Computed values

formula & space group & system & method & result \\
\hline
Li$_{2}$SnS$_{3}$ & C2/m & - & r2SCAN+rVV10 & shear modulus 35 GPa; modulus of elasticity 85 GPa \\
HgGaAlGeP4 & P21 & temperature: 300, grain: 50 & Boltzmann equation in the hybrid HSE06 & orientationally averaged κ$_{ph}$ at T = 300 K from the BTE with HSE06 force constants 10.87 W/m-K; mean frequency-normalised phonon linewidth at 300 K from HSE06 Boltzmann transport 0.71 %; ratio of coherences' conductivity κ$_{C}$ to total lattice thermal conductivity at 300 K (Boltzmann equation, HSE06) 0.75 %; directionally averaged HSE06 κ$_{L}$ at 300 K with 50 nm grains 2.5 W/m-K \\